Calculations on NiV2(NH3)2O6 (Pnma) with r2SCAN+U yield a ΔE_f of -1.32 eV atom⁻¹. With r²SCAN, we obtain for SrMg2Sn2O7 (I4/mmm) a ΔE_f of -2.43 eV atom⁻¹. With r²SCAN, we obtain for CaTiF6 (C2/m) a magnitude of e²qQ/h at the Ti site of 0.130 MHz and a highest NQR transition frequency for Ti of 0.027 MHz. With r²SCAN, we obtain for quaternary Heusler VFeCoAl a bulk modulus B of 181 GPa. Calculations on CaAg4In6 (I-42m) with r²SCAN yield a V_zz(Ca) of 1.30 ×10²¹ V/m², an EFG asymmetry parameter η at the Ca site of 0.00, a magnitude of e²qQ/h at the Ca site of 1.28 MHz, a highest NQR transition frequency for Ca of 0.274 MHz, a V_zz(Ag) of -2.34 ×10²¹ V/m² and an EFG asymmetry parameter η at the Ag site of 0.89. With r2SCAN+U, we obtain for NiIrO4 (P2/c) an elastic stiffness constant C11 of 219 GPa, an elastic stiffness constant C12 of 124 GPa, an elastic stiffness constant C13 of 123 GPa, an elastic stiffness constant C22 of 281 GPa, an elastic stiffness constant C23 of 119 GPa and an elastic stiffness constant C33 of 331 GPa. With r²SCAN, we obtain for Mg3PtAu2Ga3 (P-62m) a bulk modulus B of 93 GPa. With r²SCAN, we obtain for Nb3Mo4Cr (P4/mmm) an unscreened intraband plasma energy of 6.99 eV, a lowest bare plasma energy over all polarisations of 6.13 eV, an energy of the lowest-lying plasmon of 11.19 eV, a plasmonic figure of merit −ε′/ε″ at 633 nm of 0.22, a solar absorptance of an opaque sample of 32 % and a luminous transmittance of a 10 nm thick film of 15 %. With r2SCAN+rVV10, we obtain for BaLa4Se5 (C2/m) a bulk modulus B of 67 GPa. Calculations on CeCdPN (R-3m) with r²SCAN yield a d_NN(Ce–N) of 2.19 Å and a d_NN(Cd–P) of 2.53 Å. Calculations on Zr4SnN3 (P6_3/mmc) with r²SCAN yield a width of the photon-energy range with hyperbolic dispersion of 0.00 eV and an absorptive part ε_2 of the interband dielectric function averaged from 800 to 2500 nm of 40. With r²SCAN, we obtain for Sc2Ir4GaSi3 (P-4m2) (remark: metallic, and in good metals electrons carry most of the heat) a bulk/shear modulus ratio of 4.40, a longitudinal sound velocity v_L of 4.93 km s⁻¹, a shear wave velocity of 2.06 km s⁻¹, a Debye sound velocity v_D of 2.33 km s⁻¹, a Debye temperature of 275 K and a minimum lattice thermal conductivity κ_min of 0.79 W/m·K. With r²SCAN, we obtain for Ce2C3 (I-43d) (remark: One compound that might be among its lowest competing phases, Ce4C7 (structure by analogy, space group P2_1/c, with 44 atoms in its primitive cell), went uncalculated, so the energy above the hull may be too low) an energy above hull (E_hull) of 0.0 meV per atom. With r²SCAN, we obtain for Ta6Fe5Ni (Immm) a V_zz(Ni) of 0.08 ×10²¹ V/m², an EFG asymmetry parameter η at the Ni site of 0.55, a magnitude of e²qQ/h at the Ni site of 0.307 MHz and a highest NQR transition frequency for Ni of 0.161 MHz. Calculations on NaLi2NpBr8 (P-1) with HSE yield a theoretical smallest valence-to-conduction band separation at the same k-point of 1.23 eV. Calculations on Sr2MgAu3Ga4 (P-4m2) with r²SCAN yield a product of resistivity and electron mean free path along the least favourable axis of 21.6 ×10⁻¹⁶ Ω m².